DFT results

CuRhTe4 (P2/m), -0.8% uniaxial strain along [100] by DFT-r2SCAN -> longest center-to-vertex distance in the Cu coordination polyhedron 3.101 Å, mean lateral strain ε_lat 0.104 %
ZnS (P3m1), -1% biaxial strain in the (10-10) plane by DFT-HSE06 -> computed band gap Eg 3.3 eV; vs lab value: unstrained ZnS (β, zincblende, F-43m): band gap 3.84 eV